Within hybrid DFT (HSE06), InSbS$_2$ (C2/m) (lattice fixed to that of InSbSe$_2$) is found to have a computed minimum direct energy gap of 1.224 eV.

C9H7As3 (P-1) was studied in rVV10 (remark: doubtful), where its average electron effective mass equals 1.26 m_0.

LaPtGaSi (Cmcm) was studied in DFT (PBEsol), where its wavenumber of the lowest-lying optical phonon at the Brillouin zone centre (negative if imaginary) equals 73.71 cm^-1.

strontium magnesium tin oxide (SrMgSn$_2$O$_6$) (R3) was studied in MS1, where its heat of formation equals -2.2 eV per atom.

niobium oxide (NbO$_2$) (Pa$\bar{3}$) was studied in hybrid DFT (HSE06), where its density of states N(E) averaged over approximately E$_F$ ± 0.4 eV equals 0.527 states/eV per atom.

Within hybrid DFT (HSE06), Nb$_6$C$_3$N (R3) is found to have a density of states N(E) averaged over approximately E$_F$ ± 0.2 eV of 0.385 states/eV per atom.

Within DFT (r2SCAN), PdCsO$_6$I (P312) is found to have a V/N of 18 Å³/atom.

C$_3$H$_3$BrO$_2$ (Cmc2$_1$) (at 1 gigapascals) was studied in r2SCAN+rVV10, where its energy at which optical absorption first reaches 10 per micrometre equals 3.229 eV, its R(589 nm) equals 11.30 %, its index of refraction at 589 nm equals 2.013, its Im(ñ) at 589 nm equals 0.000, its index of refraction at 193 nm equals 1.704 and its Im(ñ) at 193 nm equals 0.930.

Within SevenNet-l3i5 (machine-learned potential), the Mo-Ru-Ni compound MoRu$_2$Ni (P4/mmm) (+0.8% [100] uniaxial strain) is found to have a V/N of 14 Å³/atom.

AlNaSiS$_4$ (I$\bar{4}$) was studied in vdW-DF-C09, where its average electron effective mass equals 1.94 m_0.

Within DFT (r2SCAN), NbWCo9Cu (R3m) is found to have a magnetization M of 0.8 μB/atom.

In$_4$GaP$_4$Bi (R3m) was studied in DFT (r2SCAN), where its density equals 5.333 g/cm^3, its ⟨d$_{NN}$⟩ equals 2.538 angstrom, its lattice parameter a equals 4.212 angstrom, its unit cell dimension c equals 52.41 angstrom and its mean Bi-site bond distance (CN = 4) equals 2.823 angstrom.

Within HSE03, cobalt chromium gallium oxide (Co$_2$CrGaO$_6$) (R3) (+1.6% equibiaxial strain in (0001), other strain components zero) is found to have a magnetization M of 0.3 μB/atom.

Within DFT (PBEsol), BeAg2PbS4 (I-42m) is found to have a heat of formation of -0.3 eV per atom.

palladium cobalt copper oxide (Pd$_4$CoCu$_3$O$_8$) (R$\bar{3}$m) was studied in hybrid DFT (HSE06), where its magnetization M equals 0.4 μB/atom.

platinum tantalum oxide (PtTa$_2$O$_6$) (P4$_2$/mnm) was studied in DFT (r2SCAN), where its density equals 10.00 g/cm^3, its ⟨d$_{NN}$⟩ equals 2.001 angstrom, its lattice parameter a equals 4.826 angstrom, its unit cell dimension c equals 9.310 angstrom and its mean Pt-site bond distance (CN = 6) equals 2.210 angstrom.

Within hybrid DFT (HSE06), Sr4Zn (I4/mmm) (-1.2% biaxial strain in the (100) plane) is found to have a V/N of 45 Å³/atom.

zirconium gallium boride (Zr$_2$GaB) (R$\bar{3}$m) (+0.5% (11$\bar{2}$0) biaxial strain) was studied in DFT (r2SCAN), where its unit cell dimension c equals 20.47 angstrom, its density equals 6.123 g/cm^3, its ⟨d$_{NN}$⟩ equals 2.525 angstrom, its min. Zr–1NN distance equals 2.405 angstrom, its longest center-to-vertex distance in the Zr coordination polyhedron equals 2.416 angstrom and its lattice strain perpendicular to the (11$\bar{2}$0) planes equals -0.329 %.

magnesium indium aluminum telluride (MgInAlTe$_4$) (I$\bar{4}$) was studied in DFT (PBEsol) (remark: without LO-TO splitting), where its highest Γ-point phonon frequency equals 323 cm^-1.

As measured, unstrained CdSe (P63mc) has a hole mass of 0.6 m_e (density-of-states). As measured, unstrained CdSe (sphalerite, F-43m) has a band gap of 1.7 eV (300 K, direct). Within HSE12s, zinc-blende CdSe (F-43m) (+1.6% biaxial strain in the (110) plane) is found to have a computed minimum direct energy gap of 1.473 eV and an orientationally averaged effective hole mass (harmonic average) of 0.295 m_0.

Within GAM, beryllium arsenide (BeAs$_2$) (P2$_1$/c) (at 5 gigapascals) (remark: doubtful) is found to have an average electron effective mass of 0.31 m_0.

Sr4Al5Sn (Amm2) was studied in DFT (r2SCAN), where its bulk modulus B$_0$ equals 37 GPa.

Hf$_5$Se$_9$Te (P3m1) (+2% equibiaxial strain in (0001), other strain components zero) was studied in HSE06+D3(BJ), where its computed minimum direct energy gap equals 1.070 eV.

Experimentally, SiC (P63mc) has a hole mass of 1 m_e (6H). Within GLLB-SC, 6H-SiC (P6$_3$mc) (remark: doubtful: the result may have an error that comes from the set-up or the analysis) is found to have an orientationally averaged effective hole mass (harmonic average) of 0.632 m_0.

Mn2TiS4 (Cm) (+1.6% biaxial strain in the (001) plane, other dimensions held) was studied in PET-OMat-S (machine-learned potential), where its strain energy E$_s$ equals 2.145 meV/atom and its average in-plane stress (σ$_{xx}$ + σ$_{yy}$)/2 (tensile > 0) equals 1.327 GPa.

scandium indium gallium nitride (Sc$_6$InGaN$_8$) (C2) was studied in DFT-LDA (remark: doubtful: it includes the strain energy of another functional's geometry), where its heat of formation equals -1.8 eV per atom.

Within hybrid DFT (HSE06), In2B3N5 (I-4m2) (at 4 GPa) is found to have a computed minimum direct energy gap of 1.744 eV.

Ba2Pt3CuSn4 (P-4m2) was studied in DFT (r2SCAN), where its V/N equals 24 Å³/atom.

SnGeSi$_4$C$_4$ (Cm) (at 12 gigapascals) was studied in DFT (r2SCAN), where its computed band gap equals 0.0 eV.

ReRuFeAl (F-43m) was studied in DFT (r2SCAN) (remark: doubtful), where its Voigt–Reuss–Hill shear modulus equals 59.18 GPa, its Young's modulus E in the Hill approximation equals 163.7 GPa, its C11 equals 250.6 GPa, its C12 equals 224.7 GPa, its C44 equals 141.2 GPa and its Poisson's ratio ν$_H$ in the Hill approximation equals 0.383.

SiP$_2$O$_6$F$_2$ (P$\bar{3}$) (+1.5% equibiaxial strain in (0001), other strain components zero) was studied in r2SCAN+D3(BJ), where its strain energy E$_s$ equals 1.658 meV/atom and its average in-plane stress (σ$_{xx}$ + σ$_{yy}$)/2 (tensile > 0) equals 2.363 GPa.

Within DFT (r2SCAN), In$_2$BAl$_5$N$_8$ (Cm) is found to have a density of 4.608 g/cm^3, a ⟨d$_{NN}$⟩ of 1.843 angstrom, a lattice parameter a of 11.58 angstrom, a unit cell dimension b of 3.132 angstrom, a unit cell dimension c of 10.96 angstrom and a lattice parameter β (conventional cell) of 117.8 deg.